According to r2SCAN+rVV10, a bilayer of α-In2Se3-type Ga2Se3 (fourfold side down) on α-In2Se3-type Ga2Se3 (fourfold side up) sliding from AcBbA BcCaB to AcBbA CaAbC stacking (sites lettered from the bottom, anions in capitals) (remark: not checked against measurements; a change to the β form may be easier than sliding) has a sliding barrier ΔE of 15.14 meV per unit cell and an activation energy per unit area for layer sliding of 1.226 meV/Å².
At the optB86b-vdW level, the AbBcA BaCcB → AbBcA CbAaC sliding pathway of bilayer α-In<sub>2</sub>Se<sub>3</sub> with its four-coordinate sides on the outside (anion sites in capitals, lowest plane first, at a biaxial strain of +4%) (remark: not checked against measurements; rough, as the gap is nearly or fully closed; sensitive to the choice of valence shells; a change to the β form may be easier than sliding) shows a sliding barrier ΔE of 31.75 meV per unit cell and an activation energy per unit area for layer sliding of 2.069 meV/Å².